Calculated properties

Calculations on CsAuF₅ (space group C2/m) with WC (remark: doubtful: it includes the strain energy of another functional's geometry) yield an E_f of -1.60 eV per atom.
With DFT (r2SCAN), we obtain for AgGaSnO4 (space group I-4) an E_f of -1.35 eV per atom.
Calculations on NaNCO (space group R3m) (2.5 GPa) with DFT (PBEsol) yield a lowest ω_opt(Γ) (< 0 if imaginary) of 140.0 cm^-1.
With DFT (PBEsol), we obtain for MgZn5Te6 (space group P3m1) an E_f of -0.46 eV per atom.
Calculations on Mg₄Zn₄Se₃S₅ (space group P1) with DFT (r2SCAN) yield an E_f of -1.26 eV per atom.
With r2SCAN+D4, we obtain for In₃Ga₅P₂As₆ (space group R3m) (3 GPa) an atomic volume of 23.0 Å³/atom.
Calculations on ScTiAl₆ (space group Fm3̄m) with DFT (LDA) yield a density of states N(E) averaged over approximately EF ± 0.4 eV of 0.417 states/eV per atom and a mixing energy relative to TiAl₃ and ScAl₃ in the Pm3̄m structure of 4.252 meV/atom.
With hybrid DFT (HSE06), we obtain for Ta₂V₃Mo (space group R3̄m) (remark: without LO-TO splitting) a highest Γ-point phonon frequency of 395 cm^-1.
With DFT (PBEsol), we obtain for CoNiGa₂ (space group P4/mmm) a density of states N(E) averaged over approximately EF ± 0.2 eV of 0.579 states/eV per atom, a Fermi velocity averaged over the Fermi surface of 4.271 10⁵ m/s, a spin polarization near EF of -10.17 % and a maximum site-projected spin moment of 0.559 μB.
Calculations on SbO2At (space group Cmcm) with HSE12s (remark: doubtful) yield a density of states N(E) averaged over approximately EF ± 0.2 eV of 0.244 states/eV per atom.
With BLYP, we obtain for CsLiCu₂Br₄ (space group I222) an E_f of -1.26 eV per atom.
Calculations on HfZr₂SiO₈ (space group I4̄2m) with DFT (PBEsol) yield an average ε∞ of 4.940, a long-wavelength index of refraction (isotropic average) of 2.223 and a linear birefringence (e-ray index minus o-ray index) of -0.083.
Calculations on ZnSiSe3 (space group R-3) with SevenNet-l3i5 (machine-learned potential) yield an atomic volume of 24.0 Å³/atom.
Calculations on HfMoPt₄ (space group Pmmm) with DFT (r2SCAN) (remark: without LO-TO splitting) yield a highest Γ-point phonon frequency of 193 cm^-1.
Calculations on ZrNb₂C (space group Cmmm) with hybrid DFT (HSE06) yield a calculated band gap Eg of 0.00 eV.
Calculations on Ta₂ZrC₃ (space group P4/nmm) with BLYP yield an atomic volume of 12.2 Å³/atom.
With HISS, we obtain for Sr₂ZnGa₃Al₄ (space group P4̄m2) (keeping the La₂ZnGa₃Al₄ lattice) a calculated band gap Eg of 0.00 eV.
With HSEsol, we obtain for Au₂Ge₂BiSb (space group Pm) (+1% [001] uniaxial strain) (remark: doubtful: it relaxed to a cell whose proportions differ from the given one's by over 8%) a density of states N(E) averaged over approximately EF ± 0.2 eV of 0.382 states/eV per atom, an energy relative to the unstrained structure of 0.404 meV/atom and a uniaxial stress σ (positive in tension) of 0.609 GPa.
With hybrid DFT (HSE06), we obtain for TlMgScCl₆ (space group P312) a lowest ω_opt(Γ) (< 0 if imaginary) of 37.17 cm^-1.
With hybrid DFT (HSE06), we obtain for TaPt₂ (space group Immm) a bulk modulus of 280 GPa.
With DFT (r2SCAN), we obtain for Hg2GeSiAs4 (space group I-4) (-2% uniaxial strain along [001]) a lattice parameter a of 5.984 Å, a cell length c of 10.99 Å, a theoretical density of 6.765 g/cm³, an average nearest-neighbour interatomic distance of 2.448 Å, a minimum first-shell coordination distance d_min of Ge of 2.448 Å and a distance from Ge to its farthest first-shell neighbor of 2.448 Å.
With evGW0@PBEsol, we obtain for alpha-silver aluminate (biaxial ε∥ = -0.75%, (101̄0) plane) a calculated smallest valence-to-conduction band gap at the same k-point of 3.676 eV.
With DFT (r2SCAN), we obtain for TiIrCoGe (space group I4̄m2) (+2% strain along the [001] axis, no transverse cell relaxation) an energy relative to the unstrained structure of 5.821 meV/atom and a uniaxial stress σ (positive in tension) of 6.909 GPa.
Calculations on CoNiAg₄ (space group P4/mmm) with hybrid DFT (HSE06) yield a calculated band gap Eg of 0.00 eV.
Calculations on Lu2Si2O7 (space group Fd-3m) with DFT (PBEsol) yield a static k value of 17.8.
Calculations on Mo3Ag (space group Immm) with hybrid DFT (HSE06) yield a density of states N(E) averaged over approximately EF ± 0.2 eV of 0.639 states/eV per atom and a Fermi velocity averaged over the Fermi surface of 4.842 10⁵ m/s.
With PET-OMat-S (machine-learned potential), we obtain for Mg₄CdZnO₆ (space group P3̄m1) (-2.4% [0001] uniaxial strain) an atomic volume of 10.3 Å³/atom.
With PET-OMat-S (machine-learned potential), we obtain for TaV₂W₃C₃ (space group P3m1) a bulk modulus of 259 GPa.
Calculations on Fe₂Ga₂S₅ (space group P3̄m1) with r2SCAN+rVV10 (remark: not the ground state; without LO-TO splitting) yield a highest Γ-point phonon frequency of 438 cm^-1.
Calculations on RhPt2Ga2 (space group P-3m1) with DFT (r2SCAN) yield a lattice parameter a of 4.138 Å, a cell length c of 5.200 Å, a theoretical density of 13.62 g/cm³ and an average nearest-neighbour interatomic distance of 2.521 Å.
With vdW-DF-cx, we obtain for ScPdAs (space group F4̄3m) a bulk modulus of 110 GPa.
Calculations on KLaTi₂O₆ (space group Imm2) with DFT (r2SCAN) yield an E_f of -3.36 eV per atom.